| Crystal | Symmetry | System | Theory | Young's modulus (at small strain) [GPa] |
|---|---|---|---|---|
| CoPtO2 | R-3m, No. 166 | delafossite structure, uniaxial tension along [10-10], all other stress components relaxed | r²SCAN | 303 |
| Al3Ta | I4/mmm, No. 139 | D0₂₂, uniaxial tension along [100], other stresses relaxed | r²SCAN | 227 |
| RuSi | Pm-3m, No. 221 | compression ∥ [110], all other σ_ij = 0 | r²SCAN | 241 |